Computed values

r2SCAN+D3(BJ) gives a neutral Ca vacancy in Ca2ScRh7P3 in I-4m2 (26-atom cell) a DOS within ~0.4 eV of E<sub>F</sub> of 0.608 states/eV per atom. PBEsol predicts that monoclinic SrCuInS<sub>3</sub> in P2<sub>1</sub>/m has a theoretical band gap of 0.6 eV. BEEF-vdW predicts that CaBi2O6 in P42/mnm has a theoretical E<sub>LUMO</sub> − E<sub>HOMO</sub> of 0.000 eV. MACE-MPA-0 (machine-learned potential) gives tetragonal Sr<sub>2</sub>CuSi<sub>2</sub>O<sub>7</sub> in P-42<sub>1</sub>m a formation energy from the elements of -2.7 eV/atom. HSE06 predicts that a neutral N vacancy (V<sub>N</sub>) (next to 3 Ga and 1 Y) in tetragonal YGa<sub>6</sub>AlN<sub>8</sub> in P-42m (supercell of 32 atoms) (remark: doubtful) has a total spin moment per cell of 0.000 μB and a largest atomic spin magnetic moment of 0.000 μB. HSE06 gives the (001) face of roterbärite (CuPdBiSe<sub>3</sub>) (film thickness 20.0 Å) a surface formation energy of 0.2 J m⁻². rVV10 predicts that a two-dimensional structure of orthorhombic Si<sub>2</sub>Te in Cmcm (3-layer-thick film) has a cleaving energy of 0.4 J m⁻². HSE06 predicts that the (11-20) face of hexagonal Mg<sub>5</sub>Zn in P-6m2 (film thickness 9.4 Å) has a work function Φ of 3.5 eV. SevenNet-l3i5 (machine-learned potential) predicts that tetragonal Hf<sub>3</sub>S in I-4 (remark: doubtful) has a largest normal-mode wavenumber at the simulation cell's Brillouin-zone center of 235.0 1/cm. MACE-MPA-0 (machine-learned potential) gives monoclinic Ag<sub>6</sub>Al in C2/m a formation energy from the elements of 0.0 eV/atom. PBEsol gives the (110) face of tetragonal Mg<sub>2</sub>NiAg in P4/mmm (film thickness 6.5 Å) a surface formation energy of 1.2 J m⁻². PBEsol+D3(BJ) gives a two-dimensional structure of monoclinic In<sub>7</sub>GaSe<sub>5</sub>S<sub>3</sub> in Pm (2-layer-thick film) (remark: doubtful) an electron affinity of 4.4 eV. r²SCAN gives the (110) surface of SrAg2Al2 in P4/nmm (8.8 Å film) a theoretical band gap of 0.0 eV. PBEsol gives the (11-20) face of rhombohedral IrCo<sub>2</sub>NiGa<sub>4</sub> in R-3m (film thickness 4.1 Å) a work function Φ of 4.9 eV. rev-vdW-DF2 gives a Ca-for-Mg substitution (Ca<sub>Mg</sub>) in tetragonal MgNiP in P4/nmm (substitution level 1/16) (remark: doubtful: it includes the strain energy of another functional's geometry) a substitutional energy of -0.5 eV. HSE06 predicts that a (110)-oriented slab of V<sub>2</sub>MoPd (≈11 Å thick, Pd → Ni substitution at the outermost Pd sites) has a theoretical band gap of 0.0 eV.